Simulation summary

- magnesium difluoride (P42/mnm), rutile structure, uniaxial tensile stress along [100]: DFT-r2SCAN stored elastic energy at 30% elongation 199.1 meV per atom, stored elastic energy at 32.5% elongation 222.3 meV per atom
- copper (Fm-3m), pure shear stress on the (111) plane in the [1-10] direction: DFT-r2SCAN strain energy at 17.5% shear strain 26.6 meV per atom
- InAs (F-43m), in shear on (001) along [100], other stresses relaxed: DFT-r2SCAN strain energy at 21% shear strain 147.2 meV per atom, strain energy at 24.5% shear strain 198.3 meV per atom, strain energy at 28% shear strain 255.8 meV per atom, strain energy at 29.8% shear strain 286.7 meV per atom, strain energy at 30.6% shear strain 313.5 meV per atom
- titanium(III) nitride (Fm-3m), pure shear stress on the (111) plane in the [11-2] direction: DFT-r2SCAN (remark: past the first instability in r2SCAN) strain energy at 17.5% shear strain 186.9 meV per atom, strain energy at 21% shear strain 260.8 meV per atom, strain energy at 24.5% shear strain 342.1 meV per atom, strain energy at 28% shear strain 428.3 meV per atom, strain energy at 31.5% shear strain 518.5 meV per atom, strain energy at 35% shear strain 612.0 meV per atom
- Fe (Im-3m), in shear on (112) along [11-1], other stresses relaxed: DFT-PBEsol strain energy at 1.4% shear strain 0.6 meV per atom, strain energy at 3.5% shear strain 3.9 meV per atom, strain energy at 7% shear strain 15.6 meV per atom, strain energy at 10.5% shear strain 34.7 meV per atom, strain energy at 14% shear strain 59.3 meV per atom, strain energy at 17.5% shear strain 87.8 meV per atom
- TiO2 (I41/amd), anatase structure, in tension along [001], other stresses relaxed: DFT-r2SCAN stored elastic energy at 1% elongation 0.5 meV per atom, stored elastic energy at 2.5% elongation 2.6 meV per atom, stored elastic energy at 5% elongation 10.1 meV per atom, stored elastic energy at 7.5% elongation 22.0 meV per atom, stored elastic energy at 10% elongation 37.9 meV per atom, stored elastic energy at 12.5% elongation 57.6 meV per atom
- AlAs (F-43m), in compression along [110], other stresses relaxed: DFT-r2SCAN (remark: past the first instability in r2SCAN) stored elastic energy at 14% strain in compression 215.0 meV per atom, stored elastic energy at 16% strain in compression 291.4 meV per atom, stored elastic energy at 18% strain in compression 377.7 meV per atom, stored elastic energy at 19% strain in compression 422.0 meV per atom, stored elastic energy at 20% strain in compression 465.2 meV per atom